DFT results

LAK on r2SCAN geometries predicts that an O atom (bonded to 1 In and 3 Zn; 3.02 Å from the defect) at an O vacancy holding one H (charge -1; as H on metal; the missing O was bonded to 1 Ga and 2 Zn; nearest metals Ga at 1.8 Å, Zn at 2.3 Å, Zn at 2.7 Å, In at 3.1 Å and Ga at 3.8 Å) in underdense amorphous InGaZnO₄ of density 4.75 g/cm³ (remark: such values missed their lab check; a learned potential made the glass; metals trap two of the electrons, and in HSE06 such forms are almost never as stable as charge +1) has an electric quadrupole coupling constant C_Q of the O-17 nucleus of -1.80 MHz.
LAK on r2SCAN geometries predicts that an O atom (bonded to 1 In, 1 Ga and 1 Zn at 1.82 to 2.09 Å) in amorphous In-Ga-Zn oxide (In:Ga:Zn = 1:1:2) (defect-free, quenched sample 6) (remark: such values missed their lab check; a learned potential made the glass) has an electric quadrupole coupling constant C_Q of the O-17 nucleus of 4.31 MHz.